Computed values

Hf1 Nb2 S8 Ta1 in C2/m; rVV10; energy of formation: -1.27 eV/atom
Lu6Zn5Si in Cmmm; MACE-MPA-0 (machine-learned potential); energy of formation: -0.40 eV/atom
Pd5 Pt3 Ru1 in Imm2; PET-OMat-S (machine-learned potential); energy of formation: 0.01 eV/atom
Au1 Cl1 Cs1 Rb1 in R3m; HSE06; energy of formation: -1.14 eV/atom
As3 P2 Sb1 Y6 in Cm; r²SCAN; energy of formation: -1.76 eV/atom
Al1 Ga3 In6 P10 in C2; HSE06; energy of formation: -0.40 eV/atom
Ba4 Bi3 Li4 Sb1 in I4mm; SevenNet-0 (machine-learned potential); energy of formation: -0.91 eV/atom
Au2 Mg1 Sr1 Zn2 in P-3m1; PBEsol; energy of formation: -0.52 eV/atom
Au1 Ti1 Zr2 in P4/mmm; PET-OMAD-S (machine-learned potential); energy of formation: -0.29 eV/atom
Ag2 O4 Pd1 Pt1 in P2/m; LDA; energy of formation: -0.59 eV/atom
V2TiMoO8 in Cmm2; r²SCAN; energy of formation: -2.66 eV/atom
Ge1 Pd3 Pt1 Si2 Sn1 Zr4 in Cm; HSE06; energy of formation: -1.00 eV/atom
Ba2 Lu4 O9 Sr1 in R32; BEEF-vdW (remark: doubtful: it includes the strain energy of another functional's geometry); energy of formation: -3.27 eV/atom
Al1 H1 P1 Rb1 in P63mc; LDA (remark: doubtful: it includes the strain energy of another functional's geometry); energy of formation: -0.53 eV/atom
B1 La2 Ni1 Pd4 Pt1 in I4mm; MACE-MPA-0 (machine-learned potential); energy of formation: -0.71 eV/atom
Ag2 Al15 Ni1 Ti3 in Cm; rev-vdW-DF2 (remark: doubtful: it includes the strain energy of another functional's geometry); energy of formation: -0.13 eV/atom
Cr1 Mn1 Se4 in P2/m, two-dimensional crystal, 1-layer; MACE-MPA-0 (machine-learned potential) (remark: doubtful: it includes the strain energy of another functional's geometry); energy of formation: -0.49 eV/atom
Ba2 O3 Zn1 in C2/c; HSE06; energy of formation: -2.32 eV/atom
ordered BaSe0.75Te0.25 in I4/mmm; PET-OMAD-S (machine-learned potential); energy of formation: -1.94 eV/atom
Al1 Ni8 in I4/mmm; PET-OMat-S (machine-learned potential); energy of formation: -0.18 eV/atom
C9 Ca9 Se1 Te2 in P-62m; rSCAN; energy of formation: -0.71 eV/atom
YScNb3C4 in Cm; HSE06 (remark: doubtful: it includes the strain energy of another functional's geometry); energy of formation: -0.71 eV/atom
Hf1 La2 Pt2 Zr1 in Ibam; HSE06 (remark: doubtful: it includes the strain energy of another functional's geometry); energy of formation: -0.95 eV/atom
In1 Pd4 Sb3 in Imm2; HSE06; energy of formation: -0.62 eV/atom
TaWNi12Ga2 in I4/mmm; OFR2 (remark: doubtful: it includes the strain energy of another functional's geometry); energy of formation: -0.29 eV/atom
PtNi3 in I4/mmm; PBEsol; energy of formation: -0.07 eV/atom
S2 Sb1 Sc4 Te2 in C2/m; PBEsol; energy of formation: -1.48 eV/atom
In2Ga3AlP4Sb2 in Cm; PBEsol; energy of formation: -0.19 eV/atom
Fe3 Mn1 Te4 in P-43m; r²SCAN (remark: not the ground state; doubtful); energy of formation: -0.01 eV/atom
Pd4 Pt4 Zn1 in I4/mmm; PBEsol; energy of formation: -0.16 eV/atom
Co5 Ru3 in Pmm2; r²SCAN; energy of formation: 0.13 eV/atom
Ti3NbIr4Co4 in Imm2; r²SCAN; energy of formation: -0.51 eV/atom